[r²SCAN] Pt5CuBe (space group P4/mmm): calculated density = 17.57 g/cm3, crystal binding energy relative to isolated atoms = 5.38 eV/atom, Fermi-level density of states = 0.78 per eV per atom
[r2SCAN+rVV10] K2AgCuO4 (space group Pmmm, no. 47): calculated density = 4.48 g/cm3, energy relative to competing phases = 12 meV atom⁻¹, crystal binding energy relative to isolated atoms = 3.56 eV/atom
[r²SCAN] CaNiPb (space group Pnma, no. 62): mean atomic volume = 21.9 A^3/atom
[a learned potential (on structures that it relaxed and DFT didn't)] NaNbO2 (space group P63/mmc, no. 194), ion: Na, by: vacancy, directions: 1: Na vacancy migration barrier from a machine-learned potential = 0.98 eV